Computed values

ordered Al$_{0.625}$In$_{0.375}$ in #38 was studied in HSE06 hybrid DFT (remark: doubtful: it includes the strain energy of another functional's geometry), where its ΔE$_{mix}$ vs. P63/mmc Al and P63/mmc In equals 155.5 meV atom⁻¹.